1. Ti2Sn2S5Se3 (Pm), -2.4% uniaxial strain along [100], other dimensions held: r2SCAN+D3(BJ) energy relative to the unstrained cell 4.919 meV/atom, uniaxial stress, positive in tension -2.877 GPa
2. berthierite (FeSb2S4) (Pnma), -2.4% biaxial strain in the (001) plane: DFT (PBEsol) energy relative to the unstrained cell 9.876 meV/atom, mean in-plane stress, positive in tension -3.469 GPa
3. ordered Sn0.5Si0.5O2 (Cmmm), -0.8% strain applied along the [100] axis: DFT (PBEsol) energy relative to the unstrained cell 0.975 meV/atom, uniaxial stress, positive in tension -3.322 GPa
4. BeBrCl (Ima2), -1% uniaxial strain along [001]: r2SCAN+D3(BJ) energy relative to the unstrained cell 0.128 meV/atom, uniaxial stress, positive in tension -0.106 GPa
5. ScYCe2O6 (P3m1), shear strain of +4.5% between the [0001] and [1-100] directions: MACE-MPA-0 (machine-learned potential) energy relative to the unstrained cell 5.956 meV/atom, shear stress 3.077 GPa
6. ordered Ge0.625Si0.375 (Pmm2), -0.75% strain applied along the [100] axis: MACE-MPA-0 (machine-learned potential) energy relative to the unstrained cell 0.447 meV/atom, uniaxial stress, positive in tension -0.869 GPa
7. rocksalt yttrium nitride (Fm-3m), +0.8% (001) biaxial strain: DFT-LDA energy relative to the unstrained cell 2.227 meV/atom, mean in-plane stress, positive in tension 3.140 GPa
8. TlMo3Te3 (P6_3/m), [11-20] axis strained by +1.5%, remaining dimensions unchanged: PET-OMat-S (machine-learned potential) energy relative to the unstrained cell 0.675 meV/atom, uniaxial stress, positive in tension 0.515 GPa
9. Sn3Pb4Se7 (R-3m), +2% biaxial strain parallel to (0001), zero out-of-plane strain: vdW-DF energy relative to the unstrained cell 7.906 meV/atom, mean in-plane stress, positive in tension 1.850 GPa
10. sodium chloride (NaCl), -1.5% strain applied along the [111] axis: PET-OMat-S (machine-learned potential) energy relative to the unstrained cell 0.519 meV/atom, uniaxial stress, positive in tension -0.480 GPa
11. In2Te3 (Imm2), +3% uniaxial strain along [001]: PBE+D3(BJ) energy relative to the unstrained cell 2.323 meV/atom, uniaxial stress, positive in tension 0.705 GPa
12. Tl2Ga2SeTe3 (Fmm2), +2% biaxial strain in the (100) plane: DFT (PBEsol) energy relative to the unstrained cell 3.423 meV/atom, mean in-plane stress, positive in tension 0.996 GPa